Simulation summary

| formula | space group | system | method | result |
|---|---|---|---|---|
| AgBa$_{8}$IrPt$_{2}$ | P2/m | - | DFT (r2SCAN) | heat of formation -0.46 eV/atom |
| F$_{8}$InPu$_{2}$ | Cm | - | DFT (r2SCAN) | heat of formation -3.64 eV/atom |
| Cd$_{2}$PbRb$_{4}$Sn | Amm2 | 119Sn Mössbauer spectroscopy | DFT (r2SCAN) | chemical isomer shift of tin relative to SnO$_{2}$ or CaSnO$_{3}$ 2.08 mm/s; QS(Sn) 0.42 mm/s; principal EFG component V$_{zz}$ at the Sn site -4.66 ×10²¹ V/m²; asymmetry parameter η of the Sn EFG tensor 0.76 |
| F$_{11}$FeZr$_{2}$ | Ibam | - | r2SCAN+U | heat of formation -3.55 eV/atom |
| MnNb$_{3}$Te$_{6}$ | P6$_{3}$22 | - | r2SCAN+rVV10 | net spin moment 0.00 μB per atom |
| NaZnAsO4 | P63 | - | r2SCAN shifted to the HSE06 gap | photon energy at which the direct absorption coefficient reaches 1 μm⁻¹ 5.28 eV; theoretical excess of the optical onset over the energy gap 0.31 eV; photon energy at which the direct absorption coefficient reaches 10 μm⁻¹ 5.83 eV; α at 589 nm (direct transitions only) 0.00 per μm; photovoltaic efficiency limit of a 0.5 μm film from direct optical transitions 0.0 % |
| HfO$_{6}$Rb$_{2}$U | Fm$\bar{3}$m | - | DFT (r2SCAN) | principal EFG component V$_{zz}$ at the Rb site 0.00 ×10²¹ V/m²; principal EFG component V$_{zz}$ at the U site 0.00 ×10²¹ V/m²; principal EFG component V$_{zz}$ at the Hf site 0.00 ×10²¹ V/m²; principal EFG component V$_{zz}$ at the O site 2.46 ×10²¹ V/m²; asymmetry parameter η of the O EFG tensor 0.00; magnitude of C$_{Q}$(O) 1.52 MHz |
| CaGe$_{2}$N$_{4}$Zn | I$\bar{4}$ | - | DFT (r2SCAN) | principal EFG component V$_{zz}$ at the Ca site 4.39 ×10²¹ V/m²; asymmetry parameter η of the Ca EFG tensor 0.00; magnitude of C$_{Q}$(Ca) 4.33 MHz; highest pure quadrupole resonance frequency of calcium 0.928 MHz; principal EFG component V$_{zz}$ at the Zn site 7.88 ×10²¹ V/m²; asymmetry parameter η of the Zn EFG tensor 0.00 |